DFT results

gas-phase ion-pair formation e⁻ + Bi(NMe2)3 → Bi(NMe2)2⁺ + NMe2⁻ + e⁻ by r2SCAN-D4//ωB97X-D3(BJ) (remark: not checked against measurements) -> thermodynamic threshold (T = 0 K) 7.38 eV
S at the Σ19 (116) symmetric tilt grain boundary about [1-10] in bcc Mo, 1 solute atom per 0.61 nm² by GGA-PBEsol (remark: the same calculation in r2SCAN missed its lab check) -> E_seg,min (from a bulk Mo substitutional site, negative if bound) -3.01 eV
the aqueous equilibrium [In(H2O)6]³⁺ + C4H5NO4²⁻ ⇌ [In(C4H5NO4)(H2O)4]⁺ + 2 H2O, ligand, in any protonation state: iminodiacetate by PBE0-D3(BJ)/SMD//B3LYP-D4 with 12 explicit outer waters (remark: the same calculation in ωB97M-V/SMD missed its lab check; the method's mean absolute error on like measurements is 2.2 log units; a structure keeps a stray imaginary mode) -> log10 of the stability constant at 25 °C 17.1
wurtzite GaP, 180° domain wall, (10-10) wall plane, zigzag polarity-inversion boundary (IDB*), -3% strain along both axes perpendicular to the polar axis by r2SCAN+rVV10 (remark: not checked against measurements) -> domain wall energy density 317.8 mJ/m², areal energy barrier for rigid domain-wall motion by one step 616.5 mJ/m², lattice depinning field of the domain wall moving as a whole, 0 K 41 MV/cm, polarization change across the domain wall 201.4 μC/cm²